r2SCAN gives strontium plumbate (SrPbO₃) (space group Imma, orthorhombic) an average electron effective mass of 0.42 m_0. LDA predicts that a nanosheet of 1T-SnSSe (1L nanosheet) has an average electron effective mass of 0.33 m_0. AM05 predicts that Cd₈SSeTe₆ (space group Pmm2, orthorhombic) has an average electron effective mass of 0.06 m_0. PBE+D3(BJ) predicts that ZnGeBr₆ (space group R3, rhombohedral) has an average electron effective mass of 0.55 m_0. LDA gives GaAl₂SbAs₂ (space group F222, orthorhombic) an average electron effective mass of 0.05 m_0. PBEsol predicts that Hf₂SnSiO₈ (space group I-4m2, tetragonal) has an average electron effective mass of 0.54 m_0. PBEsol predicts that Zn₅S₄Se (space group Cm, monoclinic) has an average electron effective mass of 0.15 m_0. r2SCAN+D3(BJ) predicts that In₃GaSe₃S (space group Pm, monoclinic) has an average electron effective mass of 0.14 m_0. PBE+D3(BJ) predicts that a nanosheet of bismuth telluride (Bi₂Te₃) (space group R-3m, rhombohedral) (2-layer stack) has an average electron effective mass of 0.08 m_0. rev-vdW-DF2 predicts that a nanosheet of tin zinc telluride (SnZnTe₂) (space group R3m, rhombohedral) (1L nanosheet) has an average electron effective mass of 0.33 m_0. LDA predicts that a nanosheet of antimony selenide (Sb₂Se₃) (space group Pnma, orthorhombic) (2-layer stack) has an average electron effective mass of 0.19 m_0. LDA predicts that Al₃As₂Sb (space group Imm2, orthorhombic) has an average electron effective mass of 0.33 m_0.